DFT results

crystal	case	theory	remark	QCC C_Q for Zn-67 [MHz]
a-InGaZnO₄ (cooling rate 3 K/ps)	Zn atom (bonded to 4 O; 3.40 Å from the defect) at an O vacancy holding one H (charge -1; as H on metal; the missing O was bonded to 2 In, 1 Ga and 1 Zn; nearest metals In at 1.3 Å, In at 2.1 Å, Ga at 2.3 Å, Zn at 2.7 Å and Ga at 3.4 Å)	HSE06 on r2SCAN geometries	such values missed their lab check; a learned potential made the glass; metals trap two of the electrons, and in HSE06 such forms are almost never as stable as charge +1	22.4
amorphous multicomponent oxide with In, Ga and Zn cations in a mole ratio of 1:1:2	Zn atom (bonded to 4 O at 1.87 to 2.09 Å), defect-free, melt-quenched sample 4	r2SCAN with semicore states	such values missed their lab check; a learned potential made the glass	-34.9
amorphous ternary oxide containing indium and zinc in a mole ratio of 1 to 3	Zn atom (bonded to 4 O; 3.62 Å from the defect) at an O vacancy (charge 0; the missing O was bonded to 1 In and 3 Zn; nearest metals Zn at 1.7 Å, Zn at 1.9 Å, In at 2.2 Å, Zn at 2.4 Å and Zn at 3.1 Å)	LAK on r2SCAN geometries	such values missed their lab check; a learned potential made the glass; it may ionize in a larger cell; the sign means little, as η is near 1	15.7